DFT results

crystal  case  method  remark  result
reaction Rh(C2H4)2(acac)* → Rh(C2H4)(acac)* + C2H4* on Rh(111) precovered with 15.9 Zn per nm²  1.57 nm² cell, acac: acetylacetonate  harmonic transition-state theory on rev-vdW-DF2  this method missed its lab check on clean surfaces' barriers; may be too fast, as any rise to the separated fragments isn't counted  log10 of the forward rate constant in s⁻¹ (200 °C) 7.1; log10 of the forward rate constant in s⁻¹ (300 °C) 8.4; log10 of the forward rate constant in s⁻¹ (400 °C) 9.3; log10 of the reaction probability per collision from the gas (300 °C) -3.0
elementary step Ru(acac)2* + O* → Ru(acac)* + CH3C(O)2CHC(CH3)O* (acac = acetylacetonate) on Ru(10-11)  acac: acetylacetonate  harmonic transition-state theory on rev-vdW-DF2  this method missed its lab check on barriers; the path may rise further; a much lower path may exist; only an estimate, as no saddle converged  log10 of the forward rate constant in s⁻¹ (200 °C, per site at unit coverages) -13.1; log10 of the forward rate constant in s⁻¹ (300 °C, per site at unit coverages) -8.7; log10 of the forward rate constant in s⁻¹ (400 °C, per site at unit coverages) -5.5
surface reaction CH3CHCH2N(CH3)CH3* → CH3CHCHN(CH3)CH3* + H* over θ-CuAl2(101) (Al/Cu termination)  -  harmonic transition-state theory on optB88-vdW//rev-vdW-DF2  the same calculation in rev-vdW-DF2 missed its lab check on barriers  log10 of the forward rate constant in s⁻¹ (200 °C) 3.6; log10 of the forward rate constant in s⁻¹ (300 °C) 5.5; log10 of the forward rate constant in s⁻¹ (400 °C) 6.9; log10 of the backward rate constant in s⁻¹ (300 °C, per site at unit coverages) 7.1
reaction Al(Me-amd)(C2H5)2* → Al(Me-amd)(C2H5)* + C2H5* on Al/Cu-terminated η2-CuAl(001) (axes b < c < a)  Me-amd: N,N'-dimethylacetamidinate  harmonic transition-state theory on r2SCAN+rVV10//rev-vdW-DF2  the same calculation in rev-vdW-DF2 missed its lab check on barriers; no saddle was found on the path  log10 of the forward rate constant in s⁻¹ (200 °C) 12.1; log10 of the forward rate constant in s⁻¹ (300 °C) 12.6; log10 of the forward rate constant in s⁻¹ (400 °C) 12.9; log10 of the backward rate constant in s⁻¹ (300 °C, per site at unit coverages) 3.2; log10 of the reaction probability per collision from the gas (300 °C) 0.0
acetylacetonate detachment step on Al–Ru-terminated RuAl(110) (Al(N(CH3)2)2(acac)* → Al(N(CH3)2)2* + acac*)  acac: acetylacetonate  harmonic transition-state theory on rev-vdW-DF2  this method missed its lab check on barriers  log10 of the forward rate constant in s⁻¹ (200 °C) 7.4; log10 of the forward rate constant in s⁻¹ (300 °C) 8.6; log10 of the forward rate constant in s⁻¹ (400 °C) 9.5; log10 of the backward rate constant in s⁻¹ (300 °C, per site at unit coverages) 12.5; log10 of the reaction probability per collision from the gas (300 °C) 0.0
Ir(CH2CHCH2)3* → Ir(CH2CHCH2)2(CH2CCH2)* + H* on Ir(111) already carrying 5.6 × 10¹⁴ NH/cm²  periodic surface cell of 1.61 square nanometres  harmonic transition-state theory on optB88-vdW//rev-vdW-DF2  the same calculation in rev-vdW-DF2 missed its lab check on clean surfaces' barriers; the layer has a lower arrangement that the search missed; the search may have missed a lower arrangement of the layer; may be too fast, as any rise to the separated fragments isn't counted  log10 of the forward rate constant in s⁻¹ (200 °C) 3.4; log10 of the forward rate constant in s⁻¹ (300 °C) 5.0; log10 of the forward rate constant in s⁻¹ (400 °C) 6.1